Task: estimate the r2SCAN-D4//ωB97X-D3(BJ) result for the gas-phase dissociative electron attachment e⁻ + WOCl4(OMe2) → WCl4(OMe2) + O⁻ (remark: not checked against measurements).
Answer: thermochemical threshold Eth(0 K) 4.80 eV

Task: estimate the PBE0-D3(BJ)//ωB97X-D3(BJ) result for the gas-phase dissociative ionization e⁻ + Si(vinyl)Cl3 → Si(vinyl)Cl2⁺ + Cl + 2 e⁻ (remark: not checked against measurements).
Answer: thermochemical threshold Eth(0 K) 11.79 eV